PBEsol run on CGeSi₂ (100) surface (Pmn2₁), thickness t = 6.7 Å (remark: doubtful: it includes the strain energy of another functional's geometry) finished: E_surf = 0.9 J/m^2
PET-MAD-S 1.6 (machine-learned potential) run on GeSSeSn (R3m) (remark: doubtful: it relaxed to a cell whose proportions differ from the given one's by over 8%) finished: Hill shear modulus = 16.28 GPa, modulus of elasticity (Hill average) = 40.53 GPa, C11 = 71.85 GPa, C12 = 20.91 GPa, C13 = 24.56 GPa, C33 = 20.26 GPa
PBE+D3(BJ) run on CdI2-type cobalt dioxide, ultrathin sheet, N = 3 layers finished: magnetic moment per atom = 0.3 Bohr magnetons per atom
r2SCAN+rVV10 run on WC-type niobium nitride (112̄0) surface, thickness t = 7.3 Å finished: near-Fermi-level density of states (DOS, window half-width ≈ 0.2 eV) = 0.514 states/eV per atom
PBEsol run on GeSi (100) surface (Imm2), 3.9 Å slab, dangling bonds saturated with H finished: excess energy per unit surface area vs. the bulk and free H₂ molecules = 0.251 J/m^2
PBE run on Al₂InN₄Sc (Pm) finished: K0 = 155 GPa
PBEsol run on 4H-silver (P6₃/mmc), Au_{Ag} center (site 2 of 2), 25% Au-doped finished: a-axis lattice constant = 2.872 Å, lattice constant c = 9.370 Å, mean dopant-site bond length (CN = 12) = 2.878 Å
HSEsol run on BiBr₃ (bismuth bromide), ultrathin sheet finished: computed band gap = 3.8 eV
r2SCAN run on VSi2, (0001) film, about 11 Å thick (remark: doubtful) finished: E_vac − EF = 4.1 eV
HSE06@PBE run on Al₂GaInSe₃Te (Cm) finished: computed Eg (direct) = 1.803 eV
PBEsol+D3(BJ) run on Bi₂Sb₂Se₃Te₃ (Cm), Hᵢ⁰ center, 30 atoms per supercell, pure elements as reference (remark: doubtful: it includes the strain energy of another functional's geometry) finished: defect formation energy = 1.0 eV
PBE run on WMo (Cmmm), (010) surface, 4.5 Å film finished: E_vac − EF = 4.5 eV